Simulation summary

Within ωB97X-D3(BJ), the saddle point for the gas-phase MoO2I2 + BH3 → MoH(O)(BH2O)I2 addition (singlet path, step 2 of 2) is found to have a scissile B–H bond distance of 2.33 Å, a Mayer bond order for the boron–hydrogen bond that undergoes cleavage in the reaction of 0.04, a Mo-H bond distance (bond that forms during the reaction) of 1.68 Å, a Mayer bond index of the Mo-H bond that the reaction creates of 0.87, a B-O bond distance (bond that forms during the reaction) of 1.38 Å and a Mayer bond index of the B-O bond that the reaction creates of 1.06.
Within PBE0-D3(BJ), gaseous BH2(tBu) is found to have a r(B-H) between the central atom and the ligand of 1.199 Å, a r(B-C) between the central atom and the ligand of 1.555 Å, a partial charge on the central B from IAO population analysis of 0.05 e and a Q_Bader of the central B of 1.91 e.
the reactant complex of the gas-phase addition VOCl3 + BH3 → VH(BH2O)Cl3 (singlet) was studied in ωB97X-D3(BJ), where its scissile B–H bond distance equals 1.29 Å, its Mayer bond order for the boron–hydrogen bond that undergoes cleavage in the reaction equals 0.59, its V-H bond distance (bond that forms during the reaction) equals 1.79 Å, its Mayer bond index of the V-H bond that the reaction creates equals 0.36, its B-O bond distance (bond that forms during the reaction) equals 3.08 Å and its Mayer bond index of the B-O bond that the reaction creates equals 0.00.
Within ωB97X-D3(BJ), gaseous BH3(OH2) (name: aquatrihydridoboron) is found to have a B–H distance (center to ligand) of 1.211 Å, an interatomic distance d(B-O) of 1.721 Å, an angle subtended at B by two H atoms of 116 degrees, a θ_min(H–B–O) of 101 degrees and a largest hydrogen–boron–oxygen bond angle of 103 degrees.